DFT results

Formula	Symmetry	Functional	Remark	E<sub>f</sub> [eV/atom]
tetragonal Ni<sub>5</sub>Li<sub>2</sub>Sn	I4/mmm	SevenNet-0 (machine-learned potential)	doubtful: it relaxed to a cell whose proportions differ from the given one's by over 8%	-0.05
rhombohedral Ru<sub>3</sub>Al<sub>4</sub>	R-3m	MS-PBEl	-	-0.53